Computed values

When monoclinic yttrium thiophosphate (YPS$_4$) in P2$_1$/c is calculated with r2SCAN+rVV10, the elastic stiffness constant C$_{46}$ is -6.8 GPa. When rhombohedral Ca$_2$CuZn in R3m is calculated with r2SCAN+rVV10, the Ca 3d PDOS at E$_F$ (states/eV/Ca atom) is 0.53, the Cu 3d PDOS at E$_F$ (states/eV/Cu atom) is 0.061 and the Zn 3d PDOS at E$_F$ (states/eV/Zn atom) is 0.006. We ran r2SCAN+rVV10 on orthorhombic Cs$_2$AgNbS$_4$ in Fddd and found that its hole mass along the a-axis is 0.90 m_0, its effective hole mass parallel to b is 3.8 m_0 and its hole effective mass along the c axis is 37 m_0. We ran r²SCAN on tetragonal TaV$_5$Ir$_2$ in P$\bar{4}$m2 and found that its mean interband ε″ (800–2500 nm) is 60. We ran r²SCAN on LiPt3B in P-62m and found that its imaginary part of the interband dielectric function at 0.5 eV is 27, its imaginary part of the interband dielectric function at 0.75 eV is 18, its imaginary part of the interband dielectric function at 1 eV is 31, its imaginary part of the interband dielectric function at 1.25 eV is 34, its imaginary part of the interband dielectric function at 1.5 eV is 28 and its imaginary part of the interband dielectric function at 2 eV is 18. When Y6Ag2Ge in P-62m is calculated with r²SCAN, the DOS at E$_F$ is 0.67 per eV per atom. We ran r2SCAN+rVV10 on orthorhombic Ba$_3$Al$_2$Sb$_4$ in Pnma and found that its Pugh's ratio B/G is 1.78, its longitudinal sound velocity is 3.36 km/s, its transverse sound velocity is 1.91 km/s, its v$_m$ is 2.12 km/s, its T$_D$ is 194 K and its theoretical minimum κ$_L$ is 0.38 W m-1 K-1. We ran r²SCAN on orthorhombic Ta$_6$Rh$_5$Pd in Immm and found that its absorption cross section per unit volume of a small sphere in water from 400 to 700 nm is 12 μm²/μm³ and its absorption cross section per unit volume of a small sphere in water from 700 to 1350 nm is 5.5 μm²/μm³.